First-principles data

According to PBEsol on r2SCAN geometries, the intrinsic stacking fault (ISF) on (111) in cubic GaAs (space group F-43m) (in-plane biaxial strain of +2% (positive = tensile)) (remark: not checked against measurements) has a fault energy of 62.6 mJ/m². According to RPBE on r2SCAN geometries, the intrinsic stacking fault (ISF) on (111) in cubic Pt (space group Fm-3m) (εzz = −3% (z ∥ plane normal), enthalpy at the corresponding fixed σzz) (remark: not checked against measurements) has a fault energy of 371 mJ/m². According to PBEsol on r2SCAN geometries, the coherent twin boundary on (111) in InP (space group F-43m) (a rotation twin, under 3% compressive strain along the plane's normal, counting the work against that constant stress) (remark: not checked against measurements) has a fault energy of 12.4 mJ/m². At the LDA on r2SCAN geometries level, the I3 (T2) stacking fault on (0001) in GaN (space group P63mc) (remark: not checked against measurements) shows a fault energy of 37.5 mJ/m². At the r2SCAN meta-GGA level, the anion-centered coherent twin boundary (CTB) on (111) in cubic ScN (space group Fm-3m) (remark: not checked against measurements) shows a fault energy of 1296 mJ/m². According to r2SCAN meta-GGA, the coherent twin boundary on (111) in Ru (space group Fm-3m) (remark: not checked against measurements) has a fault energy of -252 mJ/m² and a fault energy before relaxation of -188 mJ/m². At the PBEsol on r2SCAN geometries level, the intrinsic I1 fault on the (0001) plane in hexagonal Zr (space group P6₃/mmc) (2% in-plane biaxial compression) (remark: not checked against measurements) shows a fault energy of 147 mJ/m². According to r2SCAN meta-GGA, the coherent twin boundary with (111) as the twin plane in cubic Rh (space group Fm-3m) (remark: not checked against measurements) has a fault energy of 118 mJ/m² and a fault energy before relaxation of 120 mJ/m².